Calculated properties

According to r2SCAN+U, the potassium silver nickel chloride K3AgNi2Cl9 (P-3m1, trigonal) has a formation energy of -1.39 eV per atom.
According to r²SCAN, the barium calcium aluminum oxide BaCaAl4O8 (P-31m, trigonal) has a field gradient Vzz (Ba) of -0.102 ×10²¹ V/m², a field gradient's asymmetry (Ba) of 0.00, a quadrupole coupling size (Ba) of 0.582 MHz, a highest NQR line (Ba) of 0.291 MHz, a field gradient Vzz (Ca) of -1.58 ×10²¹ V/m² and a field gradient's asymmetry (Ca) of 0.00.
At the r2SCAN+rVV10 level, the calcium silver protactinium sulfide CaAgPaS4 (Imma, orthorhombic) shows a field gradient Vzz (Pa) of 21.7 ×10²¹ V/m² and a field gradient's asymmetry (Pa) of 0.55.
At the r2SCAN+rVV10 level, Eu3PbN (Pm-3m) shows a colour CIELAB (L*) of 69, a colour CIELAB (a*) of 2, a colour CIELAB (b*) of -2 and a colour CIELAB (C*) of 2.